Formula; Space group; Case; Theory; Remark; CBM effective mass [m₀]
Cd4ZrTiO8; P2221; -; PBEsol; -; 0.36
tetragonal As4 Cd2 Mg1 O4 Y4 Zn1; I4̄2m, #121; -; HSE06; -; 1.15
W2Mo3S6Se4; Cm; sheet, 1 layer; r2SCAN+D3(BJ); -; 0.45
Zn3S2Te; Imm2; -; r2SCAN; -; 0.16
monoclinic Al8 As1 B2 P2 Sb7; Pm, #6; -; MVS; -; 0.12
HfP2O6F2; P-3m1; -; MS2; -; 0.99
CdHg2Zn2S5; Cm; -; r2SCAN; -; 0.12
Co3IrSb4P4; P1; -; r2SCAN; doubtful: the gap is so narrow that the bands may be inverted; 0.47
V2O5; P21/c; sheet, 1 layer; r2SCAN+D3(BJ); -; 0.82
AlSF; P3m1; -; r2SCAN+D3(BJ); doubtful; 0.46
YAuO2; R-3m; -; HISS; -; 0.38
rhombohedral O12 Pb1 Sn1 Sr8; R3̄, #148; -; PBEsol; -; 0.42
tetragonal Bi1 Ca2 O1 Sb1 Sr2; I4mm, #107; -; vdW-DF3-opt2; -; 0.19
Pb2Sn6Se5S3; Cm; -; r2SCAN+rVV10; -; 0.20
tetragonal Pb5 S1 Se3 Te1; I4mm, #107; -; rMS-RPBEl; -; 0.64
orthorhombic Cs2 I3 Rb1; Immm, #71; -; HSE12s; -; 0.36
Zn2HgS3; P1; -; r2SCAN+D3(BJ); -; 0.19
monoclinic Al1 Ga1 In1 N3; Cc, #9; -; PBEsol; -; 0.16
monoclinic Al1 Ca1 F1 Ge1 O4; C2/c, #15; -; TASK; -; 0.52
trigonal Bi1 Ge1 Na1 Te3; P3m1, #156; -; r2SCAN; -; 0.21
hexagonal zirconium diselenide; P6₃mc, #186; nanosheet, 1L; LDA (VWN); -; 0.36
Cd5Se4Te; I-4; -; r2SCAN+D3(BJ); -; 0.09
monoclinic Al4 As1 Ga6 N3 P6; C2, #5; -; r2SCAN; -; 0.19
rhombohedral H1 I2 Sc1; R3m, #160; -; r2SCAN+D3(BJ); doubtful; 1.07
NaGeP; P63mc; -; LDA; -; 0.26
trigonal Al1 As3 Ga2; P31m, #157; -; r2SCAN; -; 0.09
monoclinic P1 Sb1 Sn1 Zn1; Cc, #9; -; r2SCAN; -; 0.05
rhombohedral C2 F6 O6 S2 Zn1; R3̄, #148; -; r2SCAN+D3(BJ); -; 1.46
Si3CN4; Pm; -; vdW-DF3-opt1; -; 0.53
trigonal Al1 Ge1 O3; P3̄1m, #162; -; PBEsol; -; 0.40
Tl2HgSiTe4; I-42m; -; TASK; -; 0.19
monoclinic Au1 Br5 K2; C2/m, #12; -; mBEEF; doubtful; 0.36